α-Al2O3, defect pair of interstitial Cu and a Mg atom occupying an Al lattice site, charge -1, spin 1/2, about C3 symmetry, nucleus: Al with 3 O at 1.79 Å and 1 Cu at 2.12 Å, with the most spin; DD-PBE0 on HSE06 geometries (remark: this charge is never the stable one); quadrupole coupling eQVzz/h of ²⁷Al -17.3 MHz; net spin on the atom (in its Voronoi cell) 0.304 electrons
wurtzite AlN (P63mc), Ca on Al's site next to Sc on Al's site, charge +1, spin 1, about Cs symmetry, nucleus: Al with 4 N at 1.86 to 1.90 Å, 1.9 Å from the atom with the most spin, mean of 2 alike; HSE06; quadrupole coupling eQVzz/h of ²⁷Al 6.63 MHz; field-gradient asymmetry η 0.46; net spin on the atom (in its Voronoi cell) -0.004 electrons; net s spin on the atom (in its PAW sphere) -0.003 electrons; net p spin on the atom (in its PAW sphere) -0.006 electrons; net d spin on the atom (in its PAW sphere) 0.003 electrons